Simulation summary

Calculations on SrCuSbOSe2 in P21/m with r2SCAN+rVV10 yield a net spin moment of 0.0 μB per atom.
With r²SCAN, we obtain for ZrRhAs in F-43m a D_calc of 7.98 g/cm³, a formation energy ΔEcp relative to the most competing phases of 9 meV per atom and a crystal binding energy relative to isolated atoms of 5.82 eV per atom.
Calculations on PtP4F12 in I-43m with r2SCAN+D4 yield a D_calc of 3.42 g/cm³ and a formation energy ΔEcp relative to the most competing phases of 13 meV per atom.
With HSE, we obtain for BeB2CN4 in I-4 a calculated electronic band gap of 5.3 eV.
With r2SCAN+U, we obtain for MnVF4 in P21/c a ΔEf of -3.0 eV per atom.
Calculations on Fe2NiPd2Pt3 in Pmmm with r²SCAN yield a net spin moment of 1.2 μB per atom.
Calculations on BeHAsO4·H2O in P1 with r2SCAN+rVV10 yield a mean atomic volume of 10 Å3/atom.
Calculations on Y2Te3 in P-3m1 with r2SCAN+rVV10 yield a D_calc of 5.30 g/cm³, a formation energy ΔEcp relative to the most competing phases of 80 meV per atom and a crystal binding energy relative to isolated atoms of 4.84 eV per atom.